1. dissociation step *RuH(PF3)2 → *RuH(PF3) + *PF3 on the (110) facet of RuAl terminated by both Al and Ru: harmonic transition-state theory on r2SCAN+rVV10//rev-vdW-DF2 (remark: the same calculation in rev-vdW-DF2 missed its lab check on barriers; the slab's lower magnetic state isn't used) log10 of the forward rate coefficient in s⁻¹ at 200 °C 8.6, log10 of the forward rate coefficient in s⁻¹ at 300 °C 9.3, log10 of the forward rate coefficient in s⁻¹ at 400 °C 9.8